DFT results

compound, system, functional, remark, lower limit of log10 of the uptake-rate ratio Cu(111)/SiO2 at 150 °C, lower limit of log10 of the uptake-rate ratio Cu(111)/SiO2 at 350 °C, "orders of magnitude by which uptake on Cu(111) is faster than on SiO2 at 150 °C, upper limit", "orders of magnitude by which uptake on Cu(111) is faster than on SiO2 at 350 °C, upper limit"
bare Cu(111) versus amorphous SiO2 with 4.1 OH per nm², "initial uptake of methoxo(methyl)bis(methylcyclopentadienyl)hafnium after the inhibitor 3-hexyne (100 Pa; a layer with a one-molecule gap in each cell wherever it stays), precursor at 10 Pa", transition-state theory on rev-vdW-DF2//r2SCAN+rVV10 (no better than guessing on published processes), "this method missed its lab check on sticking probabilities; first steps on ideal surfaces, not a film's selectivity; one patch of a glass that a learned potential made; the limits are for a further step that takes 1 s or no time; the reference surface relaxed to a lower form; the slab has a lower form; this approach missed its lab check on selectivity", -11.7, -8.3, -3.4, -2.7